Simulation summary

Calculations on Rb2MgZnSTe2 [Cm] with r²SCAN yield an avg. NN distance at the Rb site (2 neighbors) of 3.286 angstrom.